With r2SCAN+rVV10, we obtain for orthorhombic Fe$_4$Te$_3$Se (space group No. 44) an average volume per atom of 23.9 Å3/atom.

With r2SCAN meta-GGA, we obtain for ZnGa3ON3 (space group P1) an elastic constant C$_{44}$ of 78.3 GPa, an elastic constant C$_{55}$ of 79.3 GPa, an elastic constant C$_{66}$ of 90.5 GPa, an elastic constant C$_{14}$ of -0.4 GPa, an elastic constant C$_{15}$ of 0.6 GPa and an elastic constant C$_{16}$ of 0.0 GPa.

With r2SCAN meta-GGA, we obtain for trigonal MgSnF$_6$ (space group No. 149) a bandgap pressure coefficient α$_P$ of 51.4 meV/GPa, a calculated V(dE_g/dV) of -2.66 eV, a calculated volume deformation potential of the minimum direct band gap of -3.28 eV and a bulk modulus of 51.7 GPa.

Calculations on orthorhombic TaNiRhPd (space group No. 47) with r2SCAN meta-GGA yield a L* value of 83, a color coordinate a* of 0.00, a color parameter b* of 0.00 and a chroma in the CIE L*a*b* colour space of 0.00.

Calculations on Sn2GeSe3 (space group P3m1) with r2SCAN+rVV10 yield an average volume per atom of 25.6 Å3/atom.

With r2SCAN meta-GGA, we obtain for orthorhombic YIr$_2$Si$_4$ (space group No. 62) a formation energy of -0.82 eV per atom.

Calculations on Ca2InSbO6 (space group P21/c) with r2SCAN meta-GGA yield a valence-band hole effective mass at an angle of 12° to the reciprocal axis a* of 4.5 mₑ, a m$_h$* (∥ b) of 5.3 mₑ and an effective hole mass along a direction tilted 12° from the c axis of 7.1 mₑ.

Calculations on monoclinic Ag$_4$HgSi$_2$S$_7$ (space group No. 9) with r2SCAN meta-GGA yield an average net Bader charge per Ag atom of 0.45 e, an average net Bader charge per Hg atom of 0.63 e, an average net Bader charge per Si atom of 2.65 e and an average net Bader charge per S atom of -1.11 e.